First-principles data

molybdenum ditelluride, sheet, in-plane strain: -0.5%, biaxial
functional: HSE06
electron affinity: 3.49 eV

GaIn2Sb3 [P3m1, #156]
functional: RPBE
shear modulus (Hill average): 21.12 GPa
Young's modulus (Hill average): 52.83 GPa
elastic constant C11: 66.00 GPa
elastic constant C12: 21.06 GPa
elastic constant C13: 17.85 GPa
elastic constant C33: 72.68 GPa